First-principles data

crystal; case; functional; remark; result
reaction MoCl5* + Si* → MoCl4* + SiCl* on the Mo(321) surface; -; RPBE//rev-vdW-DF2; this method puts whole depositions too far uphill; reaction energy (each species adsorbed separately) -0.04 eV
the reaction MoBr2* + H* → MoBr* + HBr* on Si-terminated tetragonal MoSi2(112); -; RPBE//rev-vdW-DF2; this method puts whole depositions too far uphill; reaction energy (each species adsorbed separately) 1.59 eV
splitting of Rh(CH2CHCH2)(CH2CHCH)* into co-products Rh(CH2CHCH2)* and CH2CHCH* on the (211) face of rhodium; -; rev-vdW-DF2; this method puts whole depositions too far uphill; reaction energy (each species adsorbed separately) -0.04 eV
reaction Ru(dmpd)* → Ru(CH3C(CH2)CC(CH2)CH3)* + H* on Ru(10-11); dmpd: 2,4-dimethylpentadienyl; r²SCAN+rVV10//rev-vdW-DF2; this method puts whole depositions too far uphill; reaction energy (each species adsorbed separately) -0.27 eV
the reaction SiHN(C(CH3)(NCH(CH3)2))(CH(CH3)2)* → iPr-amd* + SiH* on Ni/Si-terminated NiSi(010) (axes b < a < c); iPr-amd: N,N'-diisopropylacetamidinate; RPBE//rev-vdW-DF2; not checked against measurements; reaction energy (each species adsorbed separately) -0.69 eV
decomposition CH2N* → HCN* + H* over Al-terminated γ-TiAl(110); -; optB88-vdW//rev-vdW-DF2; not checked against measurements; reaction energy (each species adsorbed separately) -0.16 eV
splitting of chemisorbed AlBr2 into adsorbed AlBr and a bromine adatom on Al-terminated Al3Ta(110); -; optB88-vdW//rev-vdW-DF2; "this method puts whole depositions too far uphill; the surface itself rearranges"; reaction energy (each species adsorbed separately) 0.42 eV
SiO2 in non-crystalline form; reaction Si-O + H2O → Si-OH + H-O of one molecule with one Si-O bond, at one 1.65 Å bond picked for a low product, with the attacked Si bonded to 4 O, and the leaving O to 2 Si at an angle of 157° to the bond; rev-vdW-DF2 on r²SCAN+rVV10 geometries; "the same calculation in r2SCAN+rVV10 missed its lab check on reaction energies; a learned potential made the glass"; reaction energy (from the free gas and the empty glass, negative if favourable) -0.68 eV
a-HfO2 with a surface OH coverage of 6.7 per nm²; reaction MoCl5 → MoCl4* + Cl*, 1.19 nm² cell; optB88-vdW//r²SCAN+rVV10; "not checked against measurements; one patch of a glass that a learned potential made; other bonds change too"; reaction energy (from the separated reactants to the adsorbed products) -3.34 eV